Simulation summary

Calculations on the complex formed by Si at the Ga position and a vacancy on the Ga sublattice in wurtzite GaN in P6_3mc, no. 186 (charge 0, spin 1, about C1 symmetry, nucleus: Ga with 4 N at 1.93 to 1.95 Å, 1.93 Å from the atom with the most spin) with PBEsol on HSE06 geometries (remark: the ground state is unsure) yield a nuclear quadrupole coupling constant (NQCC) of gallium-69 of 7.08 MHz and a net unpaired spin inside the atomic Voronoi polyhedron of 0.002 electrons.